{"compound": "BaGa2H2", "space_group": "P-3m1", "method": "r2SCAN", "ρ_calc [g/cm³]": 5.28, "decomposition energy ΔE_d (compound minus competing phases) [meV per atom]": -92, "atomization energy per atom [eV atom⁻¹]": 3.03, "N(E_F) [per eV per atom]": 0.04}
{"compound": "monoclinic AgAl3As2Te2", "space_group": "Cm", "method": "r2SCAN", "volume per atom [Å^3/atom]": 27}
{"compound": "cubic Fe7Ir (100) surface", "space_group": "Im-3m", "method": "r2SCAN", "surface energy per unit area [J/m2]": 2.6}
{"compound": "hexagonal GdTa7O19 (10-12) surface", "space_group": "P-6c2", "method": "r2SCAN", "surface energy per unit area [J/m2]": 1.3}
{"compound": "hexagonal GaZr3N2 (10-12) surface", "space_group": "P63/mmc", "method": "r2SCAN", "E_vac − E_F [eV]": 3.7}
{"compound": "Ti4NbC4", "space_group": "C2/m", "system": "(101) surface", "method": "r2SCAN", "surface energy per unit area [J/m2]": 2.1}
{"compound": "B2 MnZn", "space_group": "Pm-3m", "system": "double counting: following, bands: r2scan, kelvin: 600", "method": "r2SCAN+DMFT at 600 K", "sensitivity of the electrical resistivity to a factor-of-ten decrease in the assumed scattering rate [%]": 1, "DMFT power factor in the paramagnetic state at 600 K [μW/(cm K²)]": 0.4, "κ_e(600 K) from paramagnetic DMFT [W/m-K]": 6.6}
{"compound": "cubic YRh2 (331) surface", "space_group": "Fd-3m", "method": "r2SCAN", "E_vac − E_F [eV]": 3.5}
{"compound": "monoclinic RuGe2", "space_group": "C2/m", "method": "r2SCAN", "ρ_calc [g/cm³]": 8.76, "decomposition energy ΔE_d (compound minus competing phases) [meV per atom]": 46, "atomization energy per atom [eV atom⁻¹]": 4.91, "N(E_F) [per eV per atom]": 0.16}
{"compound": "stannite-type copper zinc germanium sulfide", "system": "temperature: 300, bands: hse06, carriers: electrons, doping: 19", "method": "AMSET without the carriers' screening of phonons (r2SCAN's bands fitted to HSE06's, with spin-orbit coupling)", "Seebeck coefficient calculated with AMSET at 300 K and an electron concentration of 10¹⁹ cm⁻³ [μV/K]": -127, "maximum n-type power factor at 300 K (AMSET) [μW/(cm K²)]": 4.6, "AMSET-calculated best-axis power factor (PF) at 300 K, maximized over electron concentration [μW/(cm K²)]": 4.8, "n-type power factor anisotropy at 300 K (AMSET, best-axis peak over worst-axis value at the same doping)": 1.1, "zT_max (n-type, 300 K, assumed κ_lat)": 0.13}
{"compound": "orthorhombic Nb5Ir (021) surface", "space_group": "Cmmm", "method": "r2SCAN", "E_vac − E_F [eV]": 3.7}
{"compound": "AgIn3As2Te2", "space_group": "P-4m2", "method": "r2SCAN+rVV10", "remark": "without scattering by electrons", "lattice thermal conductivity κ_a at 300 K from r2SCAN BTE calculations [W/m-K]": 2.61, "lattice thermal conductivity along the b axis at 300 K (BTE, r2SCAN) [W/m-K]": 2.61, "κ_L along c at 300 K (r2SCAN-BTE) [W/m-K]": 1.30, "average lattice thermal conductivity κ_L at 300 K without isotope scattering (Boltzmann transport equation, r2SCAN) [W/m-K]": 2.18, "phonon thermal conductivity κ_ph in the direction where it is highest, from the Boltzmann equation with r2SCAN at 300 K [W/m-K]": 2.61}
{"compound": "Al2(CN2)3", "space_group": "R-3c", "method": "the Bethe-Salpeter equation for an X-ray absorption spectrum (on r2SCAN's bands)", "σ_abs at the first C K-edge XAS peak (BSE) [Mb]": 8.00}
{"compound": "wolframite InTaO4", "space_group": "P2/c", "method": "Boltzmann equation in r2SCAN", "r2SCAN BTE coherent share of κ_lat at 300 K [%]": 2.60, "κ_L anisotropy (max/min) at 300 K from the r²SCAN phonon BTE": 1.68, "r2SCAN BTE phonon thermal conductivity κ_ph in the direction of poorest heat conduction at 300 K [W/m-K]": 9.54, "mean fractional phonon linewidth ⟨Γ/ω⟩ at T = 300 K from r²SCAN [%]": 1.4, "r2SCAN direction-averaged lattice thermal conductivity κ_L at 300 K [W/m-K]": 12.76}
{"compound": "ZnInGaO4", "space_group": "R3m", "system": "temperature: 300", "method": "PBEsol", "c-axis lattice thermal conductivity at 300 K (BTE, PBEsol) [W/m-K]": 16.41}
{"compound": "trigonal Cr5Se6S2", "space_group": "P-3m1", "method": "r2SCAN", "compression modulus [GPa]": 57}